* tetragonal ScAgTe₂ (P4̄2₁m, No. 113): DFT-r2SCAN (remark: without LO-TO splitting) top zone-centre optical mode 196 cm-1
* rhombohedral MgCd₅ZnTe₇ (R3m, No. 160): DFT-r2SCAN (remark: without LO-TO splitting) top zone-centre optical mode 270 cm-1